Q: What does DFT (r2SCAN) give for the (01-12) facet of Al1 Ga1 Hf2 Mn6 Nb2 (P-3m1)?
A: The surface energy γ is 2.23 J/m².

Task: estimate the DFT (r2SCAN) result for the (0001) surface of AlSi3C3N (R3m) (remark: may be polar).
Answer: surface energy γ 3.82 J/m²

Q: What does DFT (r2SCAN) give for the (21-34) surface of Ba6SrI14 (R-3)?
A: The surface energy γ is 0.20 J/m².

Task: estimate the DFT (r2SCAN) result for the (100) facet of Ca1 Fe1 Nb1 O6 Sr1 (Cc).
Answer: surface energy γ 1.26 J/m²

Task: estimate the DFT (r2SCAN) result for the (015) facet of F6 Hg2 Pb1 (Immm).
Answer: surface energy γ 0.31 J/m²

Q: What does DFT (r2SCAN) give for the (001) surface of Sc4O5 (I4/m)?
A: The surface energy γ is 1.10 J/m².

Task: estimate the DFT (r2SCAN) result for the (01-15) facet of Mg1 N3 Sc1 Zr1 (R3m) (remark: may be polar).
Answer: surface energy γ 1.45 J/m²

Task: estimate the DFT (r2SCAN) result for the (10-11) facet of Al1 Fe3 Ga1 (R-3m).
Answer: surface energy γ 1.80 J/m²

Task: estimate the DFT (r2SCAN) result for the (001) facet of Ir1 Mn1 Rh1 (P4/mmm).
Answer: surface energy γ 2.48 J/m²

Q: What does DFT (r2SCAN) give for the (01-1) facet of Nb2 O10 V5 (P-1)?
A: The surface energy γ is 1.06 J/m².

Q: What does DFT (r2SCAN) give for the (012) surface of Na3BO3 (P21/c)?
A: The surface energy γ is 0.62 J/m².

Task: estimate the DFT (r2SCAN) result for the (10-14) surface of Li6Mn2ON2S (R3m).
Answer: surface energy γ 0.49 J/m²